{"compound": "MnMo2O7", "space_group": "R-3", "method": "PET-OMat", "MLIP-predicted thermal pressure coefficient αK_T at 300 K [MPa/K]": 0.50}
{"compound": "NbReO4", "space_group": "I41md, no. 109", "method": "r2SCAN meta-GGA", "volume [Å³ per atom]": 11}
{"compound": "Li4CoRuO6", "space_group": "C2, no. 5", "method": "r2SCAN meta-GGA", "largest atomic magnetic moment [μB]": 1.54, "saturation magnetic polarisation Js [T]": 0.00, "energy change from FM to the most stable non-FM ordering [meV per magnetic atom]": -3}
{"compound": "ZrRuSi", "space_group": "P-62m, no. 189", "method": "r2SCAN meta-GGA", "shear modulus μ [GPa]": 108, "E [GPa]": 275}